Computed values

formula; space group; system; functional; remark; result
gas-phase reaction AlI → Al + I; -; -; a collision-limit estimate on ωB97M(2)//PBE0-D3(BJ); not checked against measurements; "log10 of an upper bound on the high-pressure rate constant in s⁻¹ (200 °C) -24.9; log10 of an upper bound on the high-pressure rate constant in s⁻¹ (300 °C) -17.9; log10 of an upper bound on the high-pressure rate constant in s⁻¹ (400 °C) -13.0"
gas-phase dissociative electron attachment e⁻ + PhNMe2 → C7H8N⁻ (SMILES C[N]c1ccccc1) + CH3; -; parent molecule: N,N-dimethylaniline; B2GP-PLYP-D3(BJ)//ωB97X-D3(BJ); not checked against measurements; thermochemical threshold energy at 0 K 1.36 eV
polar o-ZrO₂ with 3.12% of the cations replaced by Sr and 1.56% of the O sites left vacant as compensation; -; ε = -2% (biaxial), (001) film, Zr₃₁SrO₆₃ SQS supercell, uniform P reversal, oxygen moving across the cation planes via a Pbcm structure; r2SCAN meta-GGA; not checked against measurements; "switching barrier 124.7 meV per formula unit; energy of the reversed state relative to the start, with the dopants left in place -0.1 meV per formula unit; spontaneous polarization (half the charge switched along c) 63.5 μC/cm²"
an isolated pair of neutral B and Mo atoms; -; lowest electronic state found, relative to the separate atoms; scalar-relativistic MP2; not checked against measurements; "interaction energy (0.9 Å apart) 56.64 eV; interaction energy (1 Å apart) 32.88 eV; interaction energy (1.1 Å apart) 18.73 eV; interaction energy (1.2 Å apart) 10.16 eV; interaction energy (1.3 Å apart) 4.501 eV; interaction energy (1.4 Å apart) 1.076 eV"
amorphous In-Ga-Zn oxide (In:Ga:Zn = 5:1:6); -; "Zn atom (bonded to 5 O; to 4 O without the defect; 2.28 Å from the defect) at interstitial H (charge +1; as a hydroxyl; nearest metals Zn at 2.3 Å, In at 2.4 Å, In at 2.5 Å, Zn at 2.6 Å and In at 3.0 Å)"; LAK on r2SCAN geometries; "such values missed their lab check; a learned potential made the glass"; quadrupole coupling C_Q of ⁶⁷Zn 22.0 MHz
bare W(110); -; "reaction C5H14NSi* + H2O → SiMe3(NMe2) + OH* at a full inhibitor layer of (dimethylamino)trimethylsilane (bound by SiMe3(NMe2) → SiC5H14N* + ½ H2; 2.0 per nm²), 1.48 nm² cell"; r2SCAN+rVV10; -; zero-point correction to the transition-state energy (relative to the separated reactants) -0.01 eV
Si substituting for Al at the coincidence interface of Al-terminated θ-CuAl2(001) with O-terminated α-quartz SiO2(0001); -; minimum-energy site, areal solute density 1/1.08 nm⁻², commensurate 3:5 surface cells, θ = 15°, ε(SiO₂) = 3.5%, -0.4%; r2SCAN meta-GGA; "an idealized interface, with no sites tried inside the SiO2; the partner has distorted"; "shortest Si-Cu distance from the solute 2.43 Å; shortest Si-Al distance from the solute 2.49 Å; Bader charge of the Si solute -1.53 e; Voronoi volume of the Si solute 18.8 Å³"
Si₀.₇₅Ge₀.₂₅(001)-2×1 with H surface coverage, in-plane lattice constant fixed to that of Si (ε = −1.0%); -; reaction H* + H* → H2(g) (recombinative desorption) at neighbouring atoms of two dimers in one row (Ge-H and Ge-H), cell cross-section 2.36 nm² parallel to the surface; HSE06-D3(BJ)//r2SCAN+rVV10; "r2SCAN+rVV10 missed its lab check on barriers; one random arrangement of the alloy"; "activation barrier 1.73 eV; reverse barrier (from the adsorbed products) 0.02 eV; overall barrier (largest rise from any state to a later one, desorption included) 1.79 eV"
4H-SiC; P63mc; Zn on Si's site, 4H polytype, hexagonal (h) Si site, neutral, 2 unpaired electrons; r2SCAN meta-GGA; rough, as its electronic state depends on the k-points; "distance from Zn to C (the nearest C) 1.98 Å; stretching force constant between Zn and C (the nearest C) 6.5 eV/Å²; distance from Zn to C (the 2nd nearest C) 1.99 Å; stretching force constant between Zn and C (the 2nd nearest C) 5.6 eV/Å²; distance from Zn to C (the 3rd nearest C) 2.09 Å; stretching force constant between Zn and C (the 3rd nearest C) 3.0 eV/Å²"
a-HfO₂ (6.7 OH/nm²); -; "reaction MoCl5 → MoCl4* + Cl* at a full inhibitor layer of ethanol (bound by EtOH + OH* → C2H5O* + H2O; 5.9 per nm²), less one molecule per cell,, cell footprint 1.19 nm²"; rev-vdW-DF2//r2SCAN+rVV10; "not checked against measurements; its electronic state is in doubt; one patch of a glass that a learned potential made"; activation barrier (from the adsorbed state) 1.84 eV
wurtzite BeO; P63mc; Hf on Be's site, charge +2, no free-carrier scattering, 1e20 defects/cm³, averaged over directions; r2SCAN + T-matrix and Boltzmann transport; "this method missed its lab check on dopants that give free carriers; rough, as an atom is too loosely held to be harmonic"; lattice thermal conductivity at 300 K (with only the defect's mass change) 182 W/(m K)
P42/nmc tetragonal ZrO₂, Ga on 6.25% of cation sites, compensating O vacancies on 1.56% of O sites; -; on a (001) polar-phase template at 0% epitaxial strain, in its own energetically favored orientation, one Zr₃₀Ga₂O₆₃ quasirandom configuration; r2SCAN+rVV10; -; "mean Born effective charge of Ga 3.32 e; mean Born effective charge of Zr 5.37 e; mean Born effective charge of O -2.66 e"
the gas-phase dissociative electron attachment e⁻ + GeCl(OH) → Ge(OH) + Cl⁻; -; -; PBE0-D3(BJ)//ωB97X-D3(BJ); not checked against measurements; thermochemical threshold energy at 0 K 0.76 eV
a-In–Ga–Zn–O with cation ratio In:Ga:Zn = 2:1:2; -; O atom (bonded to 1 Ga and 3 Zn at 1.86 to 2.15 Å), defect-free, melt-quenched sample 4; HSE06 on r2SCAN geometries; "such values missed their lab check; a learned potential made the glass"; quadrupole coupling C_Q of ¹⁷O 3.09 MHz
the aqueous cleavage of the In-O bond of In(OH)2(H2O)-OZn(OH)(H2O)2 (a cluster model of an oxide of In, Ga, Zn or Sn, such as IGZO or ITO) by OH⁻; -; 3 further explicit waters, etchant at 1 mol/L, hydrolysis; ωB97M-V/SMD//B3LYP-D4; "this method missed its lab check; the metal has fewer neighbors than in many solids, so may react far more easily than its film; the metal may hold too few waters; ωB97M-V's barriers on metals are below measured ones; forms with a further bridge, which can be much lower, were left out"; "gas-phase electronic part of the Gibbs energy barrier at 25 °C 62.1 kJ/mol; continuum solvation part of the Gibbs energy barrier at 25 °C -18.5 kJ/mol; zero-point part of the Gibbs energy barrier at 25 °C -3.0 kJ/mol; thermal enthalpy part of the Gibbs energy barrier at 25 °C 0.4 kJ/mol; entropic (-TΔS) part of the Gibbs energy barrier at 25 °C -2.4 kJ/mol"
rutile-type TiO₂–GeO₂ superlattice with (101) interfaces; -; alternating 2 and 1 cation planes, relaxed to zero stress, space group P21/c, ideal rutile axes, single-domain response at constant strain and 0 K; r2SCAN+rVV10 with PBEsol's Born charges and ε∞; "this method missed its lab check; undoped rutile TiO2 comes out much too soft"; "mean static permittivity 40.2; static permittivity normal to the layers 35.2; static permittivity along a 36.0; static permittivity along b 47.8; static permittivity along c 36.7"